Computed values

rev-vdW-DF2//r2SCAN+rVV10 predicts that a rearranged F-bearing amorphous Al₂O₃ surface at an adsorbed HF coverage of 5.4 nm⁻² (simulation cell with a 1.11 nm² cross-section parallel to the surface) (remark: a rebuilt layer, which a real surface needn't reach; one patch of a glass that a learned potential made) has a shift of the vacuum level from the unmodified surface (against the potential deep in the slab) of -1.05 eV.
RPBE//r2SCAN+rVV10 predicts that α-quartz SiO2(10-10) with 7.6 vicinal silanols per nm², after adsorbing 3.1 HF per nm² (1.31 nm² cell) has a shift of the vacuum level from the unmodified surface (against the potential deep in the slab) of -0.31 eV.
HSE06//r2SCAN+rVV10 gives initially bare rutile SnO2(110), after adsorbing 4.7 HF per nm² (1.29 nm² cell) (remark: sensitive to the slab's thickness) a shift of the vacuum level from the unmodified surface (against the potential deep in the slab) of 0.23 eV.
HSE06//r2SCAN+rVV10 predicts that a rearranged form of bare β-Si3N4(0001), after adsorbing 0.7 HF per nm² (1.50 nm² cell) has a shift of the vacuum level from the unmodified surface (against the potential deep in the slab) of -0.19 eV.
r2SCAN+rVV10 predicts that initially bare 4H-SiC(11-20), after adsorbing 14.9 Cl per nm² (1.07 nm² cell) (remark: a rebuilt layer, which a real surface needn't reach; this method missed its lab check on level shifts) has a shift of the vacuum level from the unmodified surface (against the potential deep in the slab) of 0.79 eV.
RPBE//r2SCAN+rVV10 predicts that mixed Cl/F-terminated Ge(100)-(2×1), made from the one-Cl-per-dimer-atom surface by replacing 3.1 Cl per nm² with F (simulation cell with a 1.28 nm² cross-section parallel to the surface) (remark: r2SCAN+rVV10 missed its lab check on level shifts) has a shift of the vacuum level from the unmodified surface (against the potential deep in the slab) of 0.30 eV.
r2SCAN+rVV10 predicts that Si(111) terminated with 1 ML F (one per top Si atom) and carrying an extra 1.7 F/nm² (simulation cell with a 1.15 nm² cross-section parallel to the surface) (remark: a rebuilt layer, which a real surface needn't reach; this method missed its lab check on level shifts) has a shift of the vacuum level from the unmodified surface (against the potential deep in the slab) of -0.02 eV.